First-principles data

With r²SCAN+rVV10, we obtain for Hg3ReF6 in C2/m a principal component of the electric field gradient at the rhenium site of -26.1 ×10²¹ V/m², a Re quadrupolar asymmetry parameter η_Q of 0.11, a size of the Re NMR quadrupolar coupling C_Q of 1225 MHz and a highest NQR transition frequency for Re of 367 MHz.

With DFT-r2SCAN, we obtain for hexagonal Mg3Ir2In3 in P-62m an electronic DOS at the Fermi energy of 0.37 per eV per atom.

With r²SCAN+rVV10, we obtain for orthorhombic Ba2SrPbS4 in Imma a calculated smallest direct band-gap energy E_g,dir of 2.79 eV and a calculated band-gap energy (incl. SOC) of 2.37 eV.

With r²SCAN+rVV10, we obtain for orthorhombic RbSCN in Pnma an energy above hull (E_hull) of 62 meV/atom, an E_coh per atom of 4.60 eV/atom and a mass per unit volume of 2.14 g cm⁻³.

Calculations on tetragonal Cs4USe4 in I-42m with r²SCAN+rVV10 yield a U spin moment magnitude (with SOC) of 1.73 μB and a net spin magnetisation including spin-orbit coupling of 1.92 μB per formula unit.

Calculations on tetragonal K3MgCl5 in I4/mcm with r²SCAN+rVV10 yield a principal component of the electric field gradient at the magnesium site of -0.62 ×10²¹ V/m², a Mg quadrupolar asymmetry parameter η_Q of 0.00, a size of the Mg NMR quadrupolar coupling C_Q of 2.97 MHz and a highest NQR transition frequency for Mg of 0.890 MHz.

With DFT-r2SCAN, we obtain for hexagonal YHf in P-6m2 a wavelength of the reflectance dip of 480 nm and a reflectance R(λ_dip) of 54 %.

Calculations on Tl2SrFeBr6 in P-1 with r²SCAN+U+rVV10 yield a Fe spin moment magnitude (with SOC) of 3.63 μB.